Compound; Symmetry; Case; Theory; Remark; Result
ZnO(0001) (wurtzite, hydroxylated, 5.6 bridging OH/nm²); -; "C atom (in C2H5Zn; bonded to 2 H, C and Zn) of reacted ZnEt2 (split into C2H5Zn (on O) and C2H5 (on Zn)), adsorbed at an areal density of 0.92/nm²"; HSE06 ΔSCF on r²SCAN+rVV10 geometries; "not checked against measurements; the slab has an unscreened polarization field; other products may be lower"; C 1s XPS binding-energy shift relative to C bonded to 2 H, C and Zn in gas-phase DEZn -2.61 eV
o-HfO2; Pca2_1, No. 29; C substitutional on O (C(O)), at the O site with 4 Hf neighbors (average distance 2.18 Å), spin moment 0 μB in the +6 charge state and 1 μB in the +5 charge state, with the +6 charge state in a metastable structure; r²SCAN + one-dimensional multiphonon theory with HSE06 coupling; "it has rearranged away from the named sites; one charge is never the lowest (negative U); an unsure charge correction; the carrier changes its orbital on the way; a lower structure may be missing; from an extrapolated curve; the repulsion is overstated; such values missed their lab check badly, and real capture can be far faster"; direct multiphonon-emission cross section for valence-band hole capture at 300 K, q = +5 2.8e-24 cm²
diamond cubic Si; Fd-3m, No. 227; Se–Au defect pair (Se(Si)–Au(Si)), charge +2, spin 1/2, about Cs symmetry, nucleus: Au with 3 Si at 2.41 to 2.43 Å and 1 Se at 2.71 Å, part of the defect, 2.41 Å from the atom with the most spin; DD-PBE0 on HSE06 geometries; -; Voronoi spin population of the atom 0.162 electrons
amorphous SiO2 (densified); -; reaction Si-O + HCl → Si-Cl + H-O of one molecule with one Si-O bond, one bond chosen as representative, 1.63 Å long, coordination 4 O at the attacked Si and 2 Si at the leaving O, angle at that O 124°; PBE0-D3(BJ) on r²SCAN+rVV10 geometries; the glass is a bond-switching model; "calculated gamma-point energy gap of the simulation cell before exposure to the molecule 8.19 eV; calculated zone-centre energy gap of the cell before the neighbouring molecule reacts 7.35 eV"
H3PO4 attack on a Hf(OH)2F-OHf(OH)3 cluster representing HfO2 with Hf–O bond rupture in aqueous medium; -; extra explicit waters: 3, etchant: 1 M, path: new group binds to the metal first; PBE0-D3(BJ)/SMD//B3LYP-D4; "this method missed its lab check; includes the metal's uptake of water; the metal may hold too few waters; forms with a further bridge, which can be much lower, were left out"; "first transition-state free energy referenced to the reactants at infinite separation (hafnium–oxygen bond formation, 25 °C) -85.4 kJ mol⁻¹; ΔG of the first intermediate (bond unbroken, new non-aqua ligand on the metal) vs. separated reactants at 25 °C -137.7 kJ mol⁻¹; ΔG of TS2 vs. separated reactants (H transfer, 25 °C) -121.4 kJ mol⁻¹; Gibbs energy of the 2nd intermediate with respect to the infinitely separated reactants at 25 °C (bond retained, new group other than water coordinated to the metal) -131.1 kJ mol⁻¹; Gibbs free energy of TS3 (Hf-O bond cleavage) relative to the separated reactants at 25 °C -93.9 kJ mol⁻¹"
gaseous Rh(dmae)2; -; name: bis(2-dimethylaminoethoxo)rhodium; G0W0@ωB97X-D3(BJ)//ωB97X-D3(BJ); not checked against measurements; "binding energy of occupied level 25 counted down from the HOMO, degenerate levels counted once 16.6 eV; binding energy of occupied level 26 counted down from the HOMO, degenerate levels counted once 19.1 eV; binding energy of occupied level 27 counted down from the HOMO, degenerate levels counted once 20.8 eV; binding energy of occupied level 28 counted down from the HOMO, degenerate levels counted once 23.1 eV; binding energy of occupied level 29 counted down from the HOMO, degenerate levels counted once 23.4 eV; binding energy of occupied level 30 counted down from the HOMO, degenerate levels counted once 28.4 eV"
2H-AlN; -; vacancy–Ge defect pair (V(Al)–Ge(Al)), q = +1, S = 3/2, approximate Cs symmetry; r²SCAN on HSE06 geometries; -; "integrated spin density summed over all Al sites 0.01 electrons; integrated spin density summed over all Ge sites 0.00 electrons; integrated spin density summed over all N sites 2.99 electrons"
adsorbate-free Cu(100); -; "band of the rock of CH3 bonded to N (mixed with the antisymmetric N-C stretch of CH3 bonded to N; the 4th highest in wavenumber of 4 such; one mode per cell) at the reacting site after the step SiMe3(NMe2) → SiMe3* + NMe2*, 1.0 nm² supercell"; rev-vdW-DF2; "such values missed their lab check in r2SCAN+rVV10; the product may have lower forms"; ω_harm 1003 cm⁻¹
bare (100) face of TiN; -; "surface Ti atom (bonded to 5 N, and to S of the adsorbate; level with the adsorbate-free surface's top heavy atom; one of 2 alike) beside the adsorbed product of the step H2S → SH* + H* (H2S dissociates at a bond to H), adsorbed at an areal density of 0.86/nm²"; r²SCAN ΔSCF on r²SCAN+rVV10 geometries; "its lab check passed, but had no case like this; its calibration, in a metal, may not carry over; the product may have lower forms"; BE(Ti 2p3/2) relative to the Fermi edge with single-line experimental calibration 455.04 eV
C diffusion along the Σ5 (001) twist grain boundary in fcc Ir; -; -; DFT-r2SCAN; this method missed its lab check; "activation energy for diffusion along [310] (including any defect formation energy) 1.23 eV; activation energy for diffusion along [-130] (including any defect formation energy) 1.23 eV; activation energy in the easiest direction minus the bulk value -0.32 eV; activation enthalpy of s·δ·Dgb relative to volume diffusion, lowest-energy direction -1.53 eV"
HfO4Zr; P2_1, No. 4; Sr substitutional on Hf (Sr(Hf)), alloy with an ordered atomic arrangement; DFT-HSE06; the host's gap may be too narrow; "transition level ε(2−/0) measured from the VBM 1.22 eV; transition level ε(2−/0) measured down from the CBM 4.51 eV"
rutile GeO2; -; Pd substitutional on Ge (Pd(Ge)), charge -1, spin 1/2, about C2h symmetry, nucleus: O with 2 Ge at 1.84 to 1.87 Å and 1 Pd at 1.97 Å, 1.97 Å from the atom with the most spin, mean of 2 alike; DFT-HSE06; -; "a_iso(¹⁷O) -16.1 MHz; ¹⁷O anisotropic HFCC A_aniso (A∥ = A_iso + 2A_aniso) -2.47 MHz; ¹⁷O CQ 9.06 MHz; quadrupole asymmetry parameter 0.17; Voronoi spin population of the atom 0.009 electrons; atomic s spin population ρs (PAW sphere) 0.002 electrons"